formula	case	theory	remark	result
single Ge adatom on Ge(100)-(2×1), with one H on each dimer atom	-	transition-state theory on r2SCAN+rVV10	this method missed its lab check on barriers; the prefactor is assumed, and may be tenfold off	site-to-site jump frequency per path along the easiest direction at 25 °C 1.5e-06 s⁻¹; site-to-site jump frequency per path along the easiest direction at 100 °C 0.010 s⁻¹; site-to-site jump frequency per path along the easiest direction at 250 °C 260 s⁻¹; site-to-site jump frequency per path along the easiest direction at 400 °C 79000 s⁻¹
clean monoclinic ZrO$_{2}$(001)	ordered monolayer of the carboxylic acid C9H18O2 (R-COOH → RCOO* + H*, R = octyl, H* on a surface anion), 3.73 molecules per square nanometre, with 1 in the computational cell	optB88-vdW on rev-vdW-DF2 geometries	not checked against measurements; the surface may rebuild to a lower form; includes a rearrangement of the surface	energy of reaction per attached molecule starting from the unfunctionalised substrate and the gas (negative if downhill) -3.20 eV
Pca2_1 HfO$_{2}$ (111) slab in vacuum (6 cation layers)	polar axis ∥ c, 1×2 cell (90 Å²), per cell: 2 OH⁻ added on the (+) face, as many H⁺ on the (−) face, 2 mid-film Hf replaced by Al, 1 O vacancy	r2SCAN on r2SCAN+rVV10 geometries	not checked against measurements	dissolution energy of α-Al₂O₃ in the host, with monoclinic HfO$_{2}$ expelled 1.602 eV per Al
aqueous cleavage of the Sn-O bond of Sn(CH3)(OH)2-OSn(OH)2CH3 (a cluster model of a tin-oxo resist) by HO2⁻ (keeping its O-O bond)	with 3 more explicit water molecules and 1 mol dm⁻³ etchant, entering group attaches to the metal first, not the most favourable route found	LC-ωPBE-D3(BJ)/SMD//B3LYP-D4	this method missed its lab check; the metal has fewer neighbors than in many solids, so may react far more easily than its film; the metal may hold too few waters; ωB97M-V's barriers on metals are below measured ones; forms with a further bridge, which can be much lower, were left out	maximum Gibbs energy rise from the reactants or any minimum to a later transition state at 25 °C 38.5 kJ/mol
adsorbate-free Cu(100)	Cl atom (bonded to 4 Cu of the surface) of reacted SiH2Cl2 (split into ClH2Si (on Cu) and Cl (on Cu)), surface coverage 0.99 nm⁻²	r2SCAN ΔSCF on r2SCAN+rVV10 geometries	not checked against measurements; other products may be lower	BE(Cl 2p3/2) + Φ(adsorbate-free surface) − BE(Cl 2p3/2, Cl bonded to Si in SiH$_{2}$Cl$_{2}$ gas) -3.15 eV; Cl 2p3/2 BE shift, initial-state part (adsorbate-free surface WF added, reference: Cl bonded to Si in gas-phase SiH$_{2}$Cl$_{2}$) 0.28 eV; Cl 2p3/2 BE shift due to final-state effects, referenced to Cl bound to Si in SiH$_{2}$Cl$_{2}$ vapor (WF of the adsorbate-free surface added to the BE) -3.43 eV
amorphous In-Ga oxide (In:Ga = 1:2)	O atom (neighbours Ga at 1.84 Å (which has 5 O), In at 2.16 Å (6 O), In at 2.30 Å (6 O)), defect-free, quenched sample 4, 1 eV broadening, energy scale calibrated to ZnO's measured peak	r2SCAN with half a core hole	not checked against measurements; a learned potential made the glass	O K-edge absorption cross section at the 1st of 4 peaks 0.95 Mb; O K-edge XANES peak height (absolute cross section, 2nd of 4 peaks) 0.84 Mb; O K-edge NEXAFS cross section at the 3rd of 4 maxima 1.09 Mb; maximum cross-section of the 4th of 4 peaks in the O K-edge absorption spectrum 0.82 Mb
diamond cubic Si	bismuth-zinc pair (Bi$_{\mathrm{Si}}$–Zn$_{\mathrm{Si}}$), charge 0, spin 1/2, about Cs symmetry, nucleus: Si with 3 Si at 2.33 to 2.34 Å and 1 Zn at 2.44 Å, with the most spin	DD-PBE0 on HSE06 geometries	probably depends on the cell's size; the isotropic part lacks core polarization	²⁹Si isotropic hf coupling (A$_{xx}$ + A$_{yy}$ + A$_{zz}$)/3 -52.7 MHz; b(²⁹Si) (A∥ = a + 2b) -25.9 MHz
monoclinic HfO$_{2}$	barium-fluorine pair (Ba$_{\mathrm{Hf}}$–F$_{\mathrm{O}}$), O site in a shell of 3 Hf, mean radius 2.08 Å, charge states 0 and -1 with net moments of 1 μB and 0 μB respectively	HISS	one charge is never the lowest (negative U); such values missed their lab check	emission bandwidth at 0 K for electron capture by a center of charge 0 0.58 eV